| Crystal | Case | Functional | Remark | Core-level Hf 4f7/2 binding-energy shift (relative to the substrate's own line) [eV] |
|---|---|---|---|---|
| HfO2(-111) (monoclinic, fluorinated, F coverage 18.3 nm⁻²) | surface Hf atom (bonded to 4 F and 4 O; 2.2 Å below the adsorbate-free surface's top heavy atom) beside intact adsorbed Mo(CO)6, coverage 0.76 per nm² | HSE06 ΔSCF on r2SCAN+rVV10 geometries | its lab check passed, but had no case like this; the surface is metastable, as it has a lower form; a bond of the surface opens; less sure, as electrons probably drifted into a level that the hole pulls down; less sure for a transition metal in a compound | 0.98 |